Ca₂PdBr₂ (No. 164) was studied in optB86b-vdW (remark: the crystal is unstable), where its energy required to release solid Br equals 2.22 eV per Br atom. Within r2SCAN+D4, GaTeBr (No. 58) is found to have an energy required to release solid Br of 1.12 eV per Br atom and a mass fraction released as Br in the first step of 19.2 %. Within optB86b-vdW, Cs3PdBr (Cmcm) (remark: the crystal is unstable) is found to have an energy required to release solid Br of 3.34 eV per Br atom. vacancy-ordered double perovskite Cs₂SnBr₆ was studied in r2SCAN+rVV10, where its energy required to release solid Br equals 1.11 eV per Br atom and its mass fraction released as Br in the first step equals 18.5 %.